Calculated properties

PBE predicts that Ba₂CuTe₃ [No. 174] has a volume of 48.0 Å³ per atom. PBEsol gives LuIn3 [Pm-3m] a density of states within about 0.2 eV of the Fermi level of 0.417 states/eV per atom.